When H interstitial segregant at the (112)[1-10] symmetrical tilt grain boundary in C11b-type WSi2 (solute coverage of one atom per 0.82 nm²) is calculated with r2SCAN meta-GGA (remark: not checked against measurements), the segregation energy of the most favorable segregation site, with respect to an interstitial site in bulk WSi2 (negative for binding) is -1.10 eV.
When C interstitial at the coincidence-site-lattice interface between tetragonal WSi2(110) and N-terminated TiN(111) (one solute atom per 0.71 nm², with TiN strained 1.2% and 0.4% to fit a 4:9 surface-cell match at 0.2° rotation) is calculated with RPBE (remark: not checked against measurements; an idealized interface, with no sites tried inside the TiN), the segregation energy of the most favorable segregation site, with respect to an interstitial site in bulk WSi2 (negative for binding) is -3.48 eV.